Crystal & Space group & System & Theory & Remark & Result \\
\hline
C26H26Cl2N2S3 & P-1 & - & DSH & - & theoretical VBM–CBM gap 2.09 eV \\
SnGaTi6 & Pmm2, #25 & - & PET-OMAD-S (machine-learned potential) & - & heat of formation -0.33 eV/atom \\
Fe2Si & P-3m1, #164 & - & LDA & - & magnetization M 0.64 μB/atom \\
Sn2InFe3 & P6/mmm, #191 & under 12 GPa & PBEsol+DMFT & - & largest paramagnetic-state d-shell local moment at long times 1.318 Bohr magnetons; largest instantaneous d-shell magnetic moment 2.039 Bohr magnetons; quasiparticle mass enhancement 3.338 \\
PbTaNO2 & P4/mmm & - & LDA & - & G_VRH 118.2 GPa; polycrystalline Young's modulus (Hill) 302.3 GPa; elastic stiffness coefficient c11 449.9 GPa; elastic stiffness coefficient c12 121.8 GPa; elastic stiffness coefficient c13 121.0 GPa \\
Ni4S & P-42_1c, #114 & - & SevenNet-l3i5 (machine-learned potential) & - & bulk elastic modulus 156 GPa \\
Mo2Zr2C3N & R-3m, #166 & - & TPSS & - & theoretical VBM–CBM gap 0.00 eV \\
ordered RbAg3Sn0.5Ge0.5 & R3m, #160 & - & PBEsol & - & volume 25.9 Å³/atom \\
IrLa2Ba & R-3m, #166 & -1% isotropic strain within the (0001) plane & r2SCAN & - & lattice strain Δd/d0 of the (0001) planes 0.590 % \\
Ta2VSi2 & P4/mbm, #127 & - & r2SCAN-L & - & DOS near EF (about ±0.2 eV) 0.675 states/eV per atom \\
Cu & R-3m & - & PBEsol & - & DOS near EF (about ±0.2 eV) 0.305 states/eV per atom; mean Fermi velocity ⟨vF⟩ 10.14 10⁵ m/s \\
Ga5Ru2Ba & Immm, #71 & - & r2SCAN & - & bulk elastic modulus 52 GPa \\
Sr2LuO3F & P4/nmm & on the lattice of Sr2ScO3F & CAM-B3LYP & - & theoretical Eg^dir 7.746 eV \\
HfCrNaTe4 & Cm, #8 & spins antiparallel between neighbouring (010) planes & r2SCAN & - & maximum local spin moment 3.295 Bohr magnetons; energy relative to the FM-initialized state -0.24 meV per Cr atom \\
CaGeSe2O8 & R-3m, #166 & - & SCAN & - & effective mass of electrons 0.47 m_e \\
Al3SiCP2N & Cm & - & PBEsol & - & theoretical VBM–CBM gap 0.00 eV \\
hcp In & - & - & WC & doubtful: it includes the strain energy of another functional's geometry & structural energy difference relative to the I4/mmm form 5.57 meV per atom \\
V5Ru4Co & P4/mmm & -1.5% biaxial strain in the (001) plane & r2SCAN & - & a 2.949 Å; unit-cell parameter c 15.03 Å; ρ_calc 9.124 g/cm³; mean nearest-neighbour (NN) spacing 2.552 Å; smallest first-neighbour distance of cobalt 2.512 Å; distance from Co to its farthest first-shell neighbor 2.949 Å \\
Cd2Hg3S2Te3 & Cm & - & HSE06 & doubtful: it includes the strain energy of another functional's geometry & heat of formation -0.39 eV/atom \\
Sr3Pb5O8 & I4mm & - & PBEsol & - & effective mass of electrons 1.21 m_e \\
C2H4N2O2 & P2_1/c, #14 & under 6 GPa & LDA & - & directional harmonic mean hole mass ⟨1/mh*⟩⁻¹ 2.433 m_e \\
ZnCuRbS2 & Cmme, #67 & - & r2SCAN & - & theoretical Eg^dir 2.503 eV \\
Ga3Te2Se2 & C2/m, #12 & - & r2SCAN & - & θD from the mean sound velocity 218.3 K \\
Pt5Fe & C2/m, #12 & - & MS-PBEl & doubtful: it includes the strain energy of another functional's geometry & heat of formation -0.17 eV/atom \\